DFT results

## cubic intermetallic Ba2La2Bi3 (P213)
r2SCAN+rVV10 results
largest local moment: 0.17 Bohr magnetons
spontaneous magnetization: 0.04 T
magnitude of the spin polarisation of the Fermi-level density of states: 73 %
energy by which FM order is favored over the best competing order: 12 meV per magnetic atom

## tetragonal magnesium scandium zirconium nitride (MgSc2Zr2N5) (I4/mmm)
PBEsol results
calculated electronic band gap: 0.00 eV